r²SCAN+rVV10 on r²SCAN geometries gives cleavage through a sheet of V on Al sites in the (111) plane of Al (Fm-3m) (3.63 V per nm² or 1 per 4 primitive cells of the plane, neutral cell, cut between atomic planes 2.30 Å apart) (remark: the same calculation in r2SCAN missed its lab check) a relaxed ΔW_sep per V atom (bulk-to-surface E_seg, negative if embrittling) of 0.37 eV and a relative change in relaxed W_sep vs. the pure crystal of 9.9 %.